MnCoSiO4 in Pnma was studied in r2SCAN+U, where its mean atomic volume equals 11.2 Å^3/atom.
EuGe15SiTe31 in P1 was studied in r2SCAN+rVV10, where its mean atomic volume equals 33.4 Å^3/atom.
Within r2SCANh, Al2BaC2 in P-3m1 is found to have a mean atomic volume of 15.2 Å^3/atom.
Within r2SCAN+rVV10, In2AgLiSe4 in P2/m is found to have a mean atomic volume of 21.9 Å^3/atom.